Computed values

Q: What does r2SCAN give for tetragonal CsHg4As3 in P4/mmm?
A: The magnetization M is 0.00 Bohr magnetons per atom.